Computed values

With PET-MAD-S 1.6 (machine-learned potential), we obtain for NaAsNI (R3m) a ΔHf of 0.0 eV atom⁻¹.

Calculations on Hg6SSe2Te3 (P3m1) with DFT (LDA) (remark: doubtful: it includes the strain energy of another functional's geometry) yield a ΔHf of -0.2 eV atom⁻¹.

With DFT-PBE, we obtain for VFe2P2 (Pbcm) a ΔHf of -0.5 eV atom⁻¹.

With PBE+U, we obtain for K2LiFeO3 (Cmme) a ΔHf of -1.8 eV atom⁻¹.

Calculations on AlIn3Sb4 (Cm) with PET-OMat-S (machine-learned potential) yield a ΔHf of -0.1 eV atom⁻¹.

With PBE+D3, we obtain for Be2Zn3S3Se2 (R3m) (remark: doubtful: it includes the strain energy of another functional's geometry) a ΔHf of -0.8 eV atom⁻¹.

With BLYP, we obtain for HfNbC2 (Imma) (remark: doubtful: it includes the strain energy of another functional's geometry) a ΔHf of -0.9 eV atom⁻¹.

Calculations on SnGe5N8 (Pm) with PET-OMat-S (machine-learned potential) yield a ΔHf of 0.0 eV atom⁻¹.

Calculations on KHgCl3 (Pm-3m) with optB88-vdW yield a ΔHf of -1.4 eV atom⁻¹. As measured, KHgCl3 (phase not stated) has a formation enthalpy of -671.1 kJ/mol.

Calculations on CdHgCu4Si2Se8 (Pm) with DFT-PBEsol yield a ΔHf of -0.3 eV atom⁻¹.

With DFT-PBEsol, we obtain for Nb2MoO6 (P42/mnm) a ΔHf of -2.4 eV atom⁻¹.

With r2SCAN+rVV10, we obtain for PbSnSe3 (R3m) a ΔHf of -0.5 eV atom⁻¹.